Compound  Symmetry  Case  Theory  Remark  Result
Mo2C  Pbcn  In on Mo's site, rich limits set by the pure elements or spontaneous vacancies, ignoring other compounds  r2SCAN meta-GGA  not checked against measurements  solution energy (Mo-rich, In from bulk In) 2.60 eV; solution energy (C-rich, In from bulk In) 2.35 eV
an extra Co atom in organosilicate glass (SiCOH) with one methyl group to three Si  -  charge +1, Fermi level at mid-gap, mean over cells' lowest sites  DD-PBE0 on r2SCAN geometries  not checked against measurements; the glass is a bond-switching model  solution energy (against a free Co atom) -1.52 eV
Ta2N  P-31m  Bi on N's site, the lowest of the inequivalent sites, rich limits set by the pure elements or spontaneous vacancies, ignoring other compounds  PBEsol on r2SCAN geometries  not checked against measurements  solution energy (Ta-rich, Bi from bulk Bi) 9.03 eV; solution energy (N-rich, Bi from bulk Bi) 12.20 eV
AlSc  Pm-3m  zirconium-on-scandium substitution, Δμi ≤ 0 and vacancy E_f ≥ 0 as the only bounds on the rich limits, no limits from other compounds  r2SCAN meta-GGA  not checked against measurements  solution energy (Sc-rich, Zr from bulk Zr) 0.25 eV; solution energy (Al-rich, Zr from bulk Zr) -0.74 eV